First-principles data

We ran the study of a defect in HSE06 (with r2SCAN's lattice and size correction) on Sn on As's site in Cd2Ge2AsP3 (C2) and found that its E$_C$ − E$_D$ (HSE06) is 1.24 eV, its HSE06 defect acceptor level above the VBM is 0.72 eV and its deepest defect level from the nearest band edge (HSE06) is 0.61 eV. We ran a hydrogen-like model (on r2SCAN's band mass) on interstitial Ba in BaSrTi2O6 (I4mm) (remark: a hydrogen-like estimate) and found that its E$_C$ − E$_D$ (HSE06) is 0.00 eV and its deepest defect level from the nearest band edge (HSE06) is 0.00 eV.